Calculated properties

Ta at the (112̄3)[11̄00] symmetric tilt boundary in hexagonal close-packed Ru, 1.21 solute atoms per nm²; r2SCAN meta-GGA (remark: this method missed its lab check); strongest-binding-site segregation energy, relative to the most stable site in bulk Ru (negative if bound) -0.85 eV